## RuCp(CO)2Me/purge/CH3OH/purge sequence for thermal Ru ALD on Ru(0001), doses: 10 Pa for 2 s then 100 Pa for 10 s, with 5 s purges
a mean-field microkinetic model on optB88-vdW//rev-vdW-DF2 (worse than guessing on published processes) results
remark: this model missed its lab check; the model has no sink for the precursor's carbon, so any that stays limits growth; no growth of Ru, with solid C favoured; that may be false, as this functional puts deposition too far uphill
net Ru growth per cycle (100 °C): 0.00 atoms/nm²
net Ru growth per cycle (200 °C): 0.00 atoms/nm²
net Ru growth per cycle (300 °C): 0.00 atoms/nm²
net Ru growth per cycle (400 °C): 0.00 atoms/nm²